Computed values

compound & space group & method & interband ε2 (0.5 eV) & interband ε2 (0.75 eV) & interband ε2 (1 eV) & interband ε2 (1.25 eV) & interband ε2 (1.5 eV) & interband ε2 (2 eV) \\
\hline
Pa$_{2}$GdO$_{6}$ & Immm, #71 & r²SCAN & 9.0 & 5.4 & 1.5 & 0.70 & 0.46 & 0.29 \\